RPBE gives the C interstitial at the Σ9 [1-10](114) symmetrical tilt boundary in bcc W (GB coverage: 1 C/(0.21 nm²), loading: tension along the GB normal, T: 0 K, lateral lattice: fixed, bicrystal: 34 sites, min. width: 4.5 Å, GB spacing: 13 Å) (remark: not checked against measurements; usually a few % past an instability) a highest normal stress reached in ideal tensile deformation of 37.9 GPa.